Task: estimate the DFT-r2SCAN result for F on O's site in a stack of monoclinic HfO2(010) between TiN(001) electrodes with 3.7 more O per nm² (2.0 Å from the electrode's outer plane at interface 1, at a site bonded to 2 Hf + 1 Ti, 9.4×10¹³ per cm²) (remark: one site in one model).
Answer: number of Bader electrons that the electrode gains from the defect 0.42, length of the F atom's shortest bond, to Hf 2.2 Å and Bader charge of the F atom -0.83 e